Computed values

Br$_{\mathrm{O}}$ in monoclinic hafnium oxide (P2$_{1}$/c) (3-coordinate O site, mean O–Hf bond length 2.08 Å, spin-only moments 0 μB (charge +3) and 1 μB (charge +2)) was studied in HISS + one-dimensional multiphonon theory with HSE06 coupling (remark: it has rearranged away from the named sites; a lower electronic state was found; one charge is never the lowest (negative U); the host also self-traps holes; the repulsion is overstated; such values missed their lab check badly, and real capture can be far faster), where its direct multiphonon-emission cross section for valence-band hole capture at 300 K, q = +2 equals 1.8e-21 cm².